First-principles data

## the gas-phase dissociative electron attachment e⁻ + IrBr(CO)2 → Ir(CO)2 + Br⁻
PBE0-D3(BJ)//ωB97X-D3(BJ) results
remark: not checked against measurements
thermochemical threshold at 0 K: 0.22 eV